First-principles data

Calculations on NbRuAs in F-43m, No. 216 (lattice parameters set to NbRuSb values) with HSE06 yield a calculated band gap of 1.17 eV.
With PET-OMat-S (machine-learned potential), we obtain for SiGe4C in P3m1, No. 156 (under an applied pressure of 6 GPa) a lowest zone-center optical phonon frequency (negative if imaginary) of 56.31 cm^-1.
Calculations on PtAg5 in P-6m2, No. 187 with EAM (force field) yield a polycrystalline shear modulus in the Voigt-Reuss-Hill approximation of 37.95 GPa, a Hill-averaged Young's modulus of 103.2 GPa, a relative energy E_rel (reference: P-62m structure) of -110.7 meV/atom, a Poisson's ratio (Voigt–Reuss–Hill average) of 0.359, a longitudinal wave velocity of the polycrystalline aggregate of 3.743 km/s and a vt (polycrystal) of 1.756 km/s.
Calculations on Au2HgSiS2Se2 in Fmm2, No. 42 (lattice parameters set to Ag2HgSiS2Se2 values) with PET-MAD-S 1.6+D3(BJ) (machine-learned potential) (remark: without LO-TO splitting) yield a maximum zone-center phonon frequency (no LO-TO splitting) of 438 cm^-1.
With r2SCAN+D3(BJ)-ATM, we obtain for Zn2ScIn3O8 in R-3m, No. 166 a calculated smallest direct gap of 2.567 eV.
Calculations on Ti2Nb2Ru in R-3m with PET-OMat-S (machine-learned potential) (remark: doubtful: the cell and its end members may not have kept one structure) yield an energy of mixing ΔE_mix (reference states: Ti4Ru and Nb4Ru, both in space group R-3m) of 50.27 meV/atom.
Calculations on MgZn3STeSe2 in Pmm2, No. 25 with MGGAC yield a calculated band gap of 2.36 eV.
With LDA, we obtain for LuPdSi in P63/mmc, No. 194 (remark: doubtful) a density of states within about 0.2 eV of the Fermi energy of 0.646 states/eV per atom.
With PET-OMAD-S (machine-learned potential), we obtain for AgAlS2 in P3m1 (+0.75% biaxial strain in the (11-20) plane) an E_strained − E_unstrained of 0.901 meV/atom and an average in-plane stress (tensile positive) of 1.146 GPa.
Calculations on 1T-PtSe2 in P-3m1 (+1% uniaxial strain along [11-20]) with r2SCAN+D3(BJ) yield a strain averaged over the two transverse directions of -0.592 %.
With HSE06+D3(BJ), we obtain for LiS8 in P-1 (at 4.5 GPa) a density of states within about 0.2 eV of the Fermi energy of 0.181 states/eV per atom.
With TASK, we obtain for Ba3Sn2O7 in Cmmm a calculated smallest direct gap of 3.403 eV.
With HSE06+D3(BJ), we obtain for AuYTe2 in R3m a lowest zone-center optical phonon frequency (negative if imaginary) of 20.60 cm^-1.
With HISS, we obtain for Sr2NbO4 in I4/mmm, No. 139 (under an applied pressure of 5 GPa) a density of states within about 0.2 eV of the Fermi energy of 0.253 states/eV per atom.
Calculations on Bi2Sn3P6 in R3m, No. 160 with r2SCAN+SOC yield an average volume per atom of 22.6 Å^3/atom.
Calculations on Bi2O2S in Pnnm (at 12 GPa) with AM05 yield a calculated band gap of 0.78 eV.
With WC, we obtain for SrAgZnSi2 in I-4m2 an average volume per atom of 19.1 Å^3/atom.
With PBEsol, we obtain for Hf2SnSiO8 in Cmm2 a ΔEf of -2.78 eV atom⁻¹.
With PBEsol, we obtain for RbPN2 in Fd-3m an εs of 13.4.
With PET-OMat-S (machine-learned potential), we obtain for CoPS in Pmn21 (+1% uniaxial strain along [100]) an E_strained − E_unstrained of 0.816 meV/atom and a uniaxial normal stress (compression negative) of 1.909 GPa.
With MACE-MPA-0 (machine-learned potential), we obtain for VZrCrRu in P4mm, No. 99 a lowest zone-center optical phonon frequency (negative if imaginary) of 87.96 cm^-1.
With HSE06, we obtain for Cd5S4Te in R3m, No. 160 an average volume per atom of 27.3 Å^3/atom.
With HSE06, we obtain for Cd5Se3Te2 in Imm2, No. 44 (+1.6% (010) biaxial strain) a longest Cd–neighbour distance in the first coordination sphere of 2.849 angstrom and a strain perpendicular to the (010) plane of -1.394 %.
With HSE06, we obtain for InAlSb2 in P-4m2 (-1% biaxial strain in the (001) plane) a calculated band gap of 1.19 eV.